Simulation summary

DFT-PBEsol gives AuNb₅Pd₄(110) in P4/mmm (slab thickness = 3.9 Å) an electronic DOS in a window of about ±0.2 eV centered on the Fermi energy of 1.204 states/eV per atom.
DFT-HSE06 gives BiLu₂O₂(101) in I4/mmm (slab thickness = 10.9 Å) (remark: doubtful) an electronic DOS in a window of about ±0.2 eV centered on the Fermi energy of 0.074 states/eV per atom.
DFT-PBEsol predicts that the (100) surface of Ti2TaNb3 in P-1 (10.4 Å film) has an electronic DOS in a window of about ±0.2 eV centered on the Fermi energy of 1.415 states/eV per atom.
DFT-HSE06 gives AlAu(100) in Pnma (slab thickness = 15.5 Å) an electronic DOS in a window of about ±0.2 eV centered on the Fermi energy of 0.219 states/eV per atom.